At the DFT (r2SCAN) level, tetragonal Fe in #139 (uniaxially strained by -0.8% along [100]) shows a density of states within about 0.4 eV of the Fermi level of 1.082 states/eV per atom, a largest spin moment on one atom of 2.480 μB, an energy relative to the unstrained cell of 1.090 meV/atom and a uniaxial stress, positive in tension of -3.386 GPa. When unstrained Fe (γ (fcc)) is measured, the ordered moment is 0.7 μB (for Fe, precipitates in fcc copper, 1.5-4.6 K, neutron diffraction).